First-principles data

formula	system	theory	remark	result
amorphous SiO2 with a surface F coverage of 4.1 nm⁻²	etch step (*O)SiF3 + CH3F(g) → *OCH3 + SiF4(g) (CH3F breaking the last Si-O back bond; once the site has reacted with 1 HF), at the Si that starts bonded to F at 1.56, F at 1.57, F at 1.57 and O at 1.61 Å, whose 1.61 Å bond breaks, 1.45 nm² cell	r2SCAN+rVV10	one patch of a glass that a learned potential made; one site of one small amorphous model; the surface is metastable, as it has a lower form	Si-F distance at the transition state (a bond that the reaction forms) 1.71 Å; O-C distance at the transition state (a bond that the reaction forms) 2.23 Å; scissile F–C bond length in the transition structure 2.22 angstrom; scissile Si–O bond length in the transition structure 1.71 angstrom; lower-bound value of the transition structure's imaginary frequency 402 cm-1
silicon (100)-(2×1) with a single hydrogen on each dimer atom	etch step (*Ge)(*Si)(*SiH)SiF + HF(g) + H2O(g) → (*Ge)(*SiH)SiF2 + *SiH + H2O(g) (HF breaking the Si-Si back bond, with H2O as the proton's relay; Ge in place of one of the site's Si neighbours), 1.18 nm² cell	r2SCAN+rVV10	the saddle covers only a later part of the step	r(Si-F) at the TS, bond formed 1.66 angstrom; r(O-H) at the TS, bond formed 0.99 angstrom; r(Si-H) at the TS, bond formed 1.99 angstrom; r(F-H) at the TS, bond broken 1.61 angstrom; r(O-H) at the TS, bond broken 1.09 angstrom; r‡(Si-Si), bond cleaved in the reaction 3.01 angstrom
(0001) surface of β-Si3N4 with 6.0 NH2 nm⁻² and 6.0 NH nm⁻²	etch step (*N)2(*NH)SiF + HF(g) → (*N)2SiF2···*NH2 (HF adding across the Si-N back bond (to *NH)), 1.50 nm² cell	r2SCAN+rVV10	-	r(Si-F) at the TS, bond formed 2.28 angstrom; r(N-H) at the TS, bond formed 1.04 angstrom; r(F-H) at the TS, bond broken 1.58 angstrom; lower bound for the TS imaginary mode (magnitude) 253 cm-1